Boltzmann equation in the hybrid HSE06, with In's mass set to 24.3 predicts that orthorhombic InVO4 (temperature: 300, grain: 20, mass of: In, mass: 24.3) has a HSE06 mean phonon thermal conductivity κ_ph from the Boltzmann transport equation for 20 nm grains at 300 K with the mass of one atomic species altered of 5.99 W/m-K.

Boltzmann equation in the hybrid HSE06, with Dy's mass set to 120 predicts that pyrochlore Dy2Sn2O7 (temperature: 300, grain: 20, mass of: Dy, mass: 120.0) has a HSE06 mean phonon thermal conductivity κ_ph from the Boltzmann transport equation for 20 nm grains at 300 K with the mass of one atomic species altered of 1.65 W/m-K.